{"compound": "lead monoselenide (PbSe)", "space_group": "I4/mmm, tetragonal", "system": "point defect Va_Se⁰, Se-rich chemical potentials, 32 atoms per supercell, biaxial ε∥ = +1% in (001)", "method": "PBEsol", "energy of formation [eV]": 2.31}
{"compound": "lead(II) titanate (PbTiO3)", "space_group": "P4mm, tetragonal", "system": "point defect Va_Ti⁰, 30-atom cell, μi = μi(pure element)", "method": "LDA", "remark": "doubtful", "energy of formation [eV]": 11.92}
{"compound": "ordered InGa0.5Al0.5O3", "space_group": "P-6m2, hexagonal", "system": "point defect Al_In⁰, 30-atom cell, μi = μi(pure element)", "method": "PBEsol", "energy of formation [eV]": -3.01}
{"compound": "lanthanum oxysulphide (La2O2S)", "space_group": "C2/m, monoclinic", "system": "point defect Va_S⁰, +1.2% biaxial (10-10) strain, 30-atom supercell, elemental reference states", "method": "PBE", "remark": "doubtful: it includes the strain energy of another functional's geometry", "energy of formation [eV]": 4.70}
{"compound": "Ga5InAs6", "space_group": "P31m, trigonal", "system": "point defect Va_Ga⁰ (site 2 of 2), 36-atom cell, μi = μi(pure element)", "method": "PW91", "remark": "doubtful: it includes the strain energy of another functional's geometry", "energy of formation [eV]": 2.48}
{"compound": "TiNiSi2", "space_group": "P4/mmm", "system": "neutral Ti vacancy, 32-atom cell, from the pure elements", "method": "PBEsol", "energy of formation [eV]": 1.75}
{"compound": "hafnium germanate (HfGeO4)", "space_group": "C2/c, monoclinic", "system": "point defect Va_Ge⁰, 24-atom cell, μi = μi(pure element)", "method": "PET-OMat-S (machine-learned potential)", "energy of formation [eV]": 10.44}
{"compound": "W2MoN3", "space_group": "P-6m2", "system": "neutral W vacancy, under +2% of biaxial strain in the (0001) plane, 24-atom cell, from the pure elements", "method": "LDA", "remark": "doubtful: it includes the strain energy of another functional's geometry", "energy of formation [eV]": -0.73}